| Compound | System | Method | Remark | Result |
|---|---|---|---|---|
| slab model of the orthorhombic Pca21 Hf0.5Zr0.5O2 (001) surface (free-standing, 12 cation layers) | polarization along the c axis, alternating Hf/Zr layers, per 26 Å² surface cell: 2 adsorbed H2O per side, 1 H⁺ moved from the positive to the negative side | one-shot HSE06 on r2SCAN+rVV10 orbitals and geometries | not checked against measurements; sensitive to the arrangement of H; the k-mesh can miss a band edge | ionisation energy (polarization's positive face) 6.77 eV; ionisation energy (polarization's negative face) 5.75 eV; electron affinity (polarization's positive face) 1.50 eV; electron affinity (polarization's negative face) 0.48 eV; computed band gap (counting any surface states) 5.27 eV |
| substrate-free ZrO2 film 6 cation layers thick, cut parallel to the (100) plane of the monoclinic P21/c crystal | 1 O removed per 28 Å² of each surface, with 2 Cl added in place of each | r2SCAN+rVV10 | not checked against measurements; the k-mesh can miss a band edge | electron affinity (from the bulk band edge, mean of both faces) 4.76 eV |
| dissociation of adsorbed CH3CCH to adsorbed CH3CC and H on Sc/Si-terminated ScSi(010) (unit cell with c < a < b) | - | RPBE//rev-vdW-DF2 | - | activation barrier from the adsorbed reactant 0.76 eV; energy of the transition state relative to the gas-phase reactant -0.18 eV |
| a-InGaZnO (In:Ga:Zn = 1:3:2) | O atom (bonded to 2 Ga and 1 Zn at 1.80 to 1.92 Å), defect-free, melt-quenched sample 2 | r2SCAN with semicore states | such values missed their lab check; a learned potential made the glass | quadrupole coupling C_Q of ¹⁷O 5.39 MHz |
| SiMe3(NMe2) adsorbed on bare θ-TaN(0001), ending in Ta | coverage 1.12 per nm², reacted: split into SiC4H12N (on Ta), CH2 (on Ta) and H (on Ta), 1 Si-C and 1 C-H bonds opened | vdW-DF2 | the same calculation in r2SCAN+rVV10 missed its lab check; the surface is metastable, as it has a lower form; other products may be lower | reactive adsorption energy from the gas (negative if exothermic) -3.02 eV |
| diamond cubic Si | In_Si–C_i, charge 0, spin 1/2, about Cs symmetry, nucleus: Si with 4 Si at 2.33 to 2.36 Å, 3.16 Å from the atom with the most spin, mean of 2 alike | r2SCAN on HSE06 geometries | sensitive to the k-mesh; rough, as it's sensitive to the k-mesh; the isotropic part lacks core polarization | isotropic ²⁹Si hyperfine coupling a -35.5 MHz; axial ²⁹Si hyperfine coupling b (A∥ = a + 2b) -4.76 MHz |
| amorphous Al2O3 on amorphous In3GaZn2O8 | Zn atom (bonded to 4 O at 1.93 to 2.03 Å; 2.4 Å from the defect's centre; 1.9 Å into the amorphous In3GaZn2O8 from the interface) at an O vacancy with added 2 H (charge +4; 2.0 Å into the amorphous In3GaZn2O8 from the interface) in a stack | r2SCAN ΔSCF on HSE06 geometries | atoms' shifts narrowly missed their lab check; one small model of the interface; includes a wider rearrangement of the stack; the passivant doesn't stay bonded at the defect | core-level Zn 2p binding-energy shift (relative to the same atom without the defect) 1.12 eV |
| gas-phase reaction BH2(OEt) → BH + EtOH | - | transition-state theory on ωB97M-V//PBE0-D3(BJ) | not checked against measurements; the saddle lies below the separated products | log10 of the high-pressure rate constant in s⁻¹ (200 °C) -37.7; log10 of the high-pressure rate constant in s⁻¹ (300 °C) -28.1; log10 of the high-pressure rate constant in s⁻¹ (400 °C) -21.7 |
| gas-phase dissociative ionization e⁻ + BH2(SiMe3) → BH2 + SiMe3⁺ + 2 e⁻ | - | r2SCAN-D4//ωB97X-D3(BJ) | not checked against measurements | thermochemical threshold energy at 0 K 9.73 eV |
| amorphous In-Ga-Zn oxide (In:Ga:Zn = 3:1:2) | In atom (neighbours O at 2.11, 2.12, 2.12, 2.19, 2.30 and 2.33 Å; nearest metal Zn at 3.17 Å), defect-free, quenched sample 3 | DFT (r2SCAN) | not checked against measurements; a learned potential made the glass | initial-state In 1s binding-energy shift (relative to its element's mean in the defect-free film) -0.34 eV |
| bare (0001)-oriented ruthenium surface | I atom (bonded to 3 Ru of the surface) of reacted HI (split into I (on Ru) and H (on Ru)), adsorbed at an areal density of 0.99/nm² | r2SCAN ΔSCF on r2SCAN+rVV10 geometries | its lab check passed, but had no case like this; other products may be lower | core-level I 3d5/2 binding energy (from the Fermi level, calibrated to one measured line) 619.92 eV |
| bare (110)-oriented tungsten surface | ordered monolayer of the amine C6H7N (R-NH2 → RNH2*, R = phenyl), 4.72 molecules per square nanometre, with 2 in the computational cell | BEEF-vdW on rev-vdW-DF2 geometries | not checked against measurements | reaction energy per molecule (from the uncoated surface and the gas, negative if favourable) -0.62 eV; work function of the uncoated surface 5.06 eV |
| low-density non-crystalline InGaZnO4 (mass density 4.75 g/cm³) | O vacancy holding one H (charge 0; as H on metal; the missing O was bonded to 2 In and 1 Ga; nearest metals Ga at 1.8 Å, In at 2.2 Å, In at 2.4 Å, Ga at 3.3 Å and Zn at 3.3 Å) | LAK on r2SCAN geometries | not checked against measurements; a learned potential made the glass; it may ionize in a larger cell; this form is never the stable one in HSE06 | standard deviation of the whole ESR pattern from In, Ga and H hyperfine splittings 118.8 mT; standard deviation of the whole ESR pattern from In, Ga and H hyperfine splittings (without the nucleus that adds most) 75.9 mT; participation ratio of the spin (as a share of a cell of about 170 atoms) 0.045 |
| gas-phase EI fragmentation pathway NiPr2 + e⁻ → [CH3CHNCH(CH3)2]⁺ + CH3 + 2e⁻ | parent molecule: diisopropylaminyl radical | B2GP-PLYP-D3(BJ)//ωB97X-D3(BJ) | not checked against measurements | thermochemical threshold energy at 0 K 9.15 eV |
| Σ19 (331)[1-10] symmetric tilt grain boundary in rock-salt HfN | - | PBEsol + Landauer transport | the same calculation in r2SCAN missed its lab check on pure metals' clean boundaries | specific resistance 1.21 fΩ m²; mean electron reflection probability 58.5 %; Landauer conductance per area 0.4839 ×10¹⁵ S/m² |
| Si0.5Ge0.5(100)-(2×1), with one H on each dimer atom | Zr atom (in C6H18N3Zr; bonded to 3 N, and to Si of the surface) of the adsorbed product of the step Si-H* + Zr(NMe2)4 → Si-Zr(NMe2)3* + HNMe2, coverage 0.82 per nm² | r2SCAN+rVV10 | one random arrangement of the alloy; the product may have lower forms | shortest bond length Zr-N 2.02 Å; longest bond length Zr-N 2.03 Å; bond length Zr-Si (to the surface) 2.82 Å; height above the adsorbate-free surface's top heavy atom 2.8 Å |